Simulation summary

| compound | space group | method | result |
|---|---|---|---|
| Bi16O25 | I-42m | r2SCAN shifted to the HSE06 gap | computed E$_{onset}$ − E$_g$ 0.00 eV; photon energy at which the direct absorption coefficient reaches 10 μm⁻¹ 0.66 eV; α$_{direct}$ at λ = 589 nm 3.6 per μm; ideal solar cell efficiency η (thickness L = 0.5 μm, direct absorption) 16.0 % |
| MnCo6Al5 | Cmmm | r²SCAN | largest sphere-integrated spin magnetic moment 3.20 Bohr magnetons |
| BaF$_8$K$_2$Pu | I-4m2, no. 119 | r2SCAN+U | formation enthalpy -3.7 eV per atom |
| AlCuP$_2$Se$_6$ | R3, no. 146 | r2SCAN + spin-orbit coupling | valence-band spin splitting Δ$_v$ 19 meV; spin-orbit-induced spin splitting in the conduction band 0.00 meV; spin-splitting coefficient α$_{CB}$ 0.28 eV Å |
| Cm$_2$Ta$_2$O$_7$Cl$_2$ | C2/m, no. 12 | r²SCAN | electron effective mass m* 3.00 m_0 |
| Ag$_2$Ba$_3$Zn$_9$ | Immm, no. 71 | r²SCAN | average atomic basin volume of barium from Bader analysis 29.2 Å³; average atomic basin volume of silver from Bader analysis 24.5 Å³; average atomic basin volume of zinc from Bader analysis 21.0 Å³ |
| GaSe$_3$Sn | Cmc2$_1$, no. 36 | r2SCAN+rVV10 | ρλ along the worst axis 245 ×10⁻¹⁶ Ω m² |
| Al$_4$Au$_3$La$_2$Rh | P-4m2, no. 115 | r²SCAN | Fermi-level DOS projected onto La 5d orbitals (per eV per La atom) 0.92; Fermi-level DOS projected onto La 4f orbitals (per eV per La atom) 0.076; Fermi-level DOS projected onto Rh 4d orbitals (per eV per Rh atom) 0.78; Fermi-level DOS projected onto Au 5d orbitals (per eV per Au atom) 0.10; Fermi-level DOS projected onto Al 3p orbitals (per eV per Al atom) 0.51 |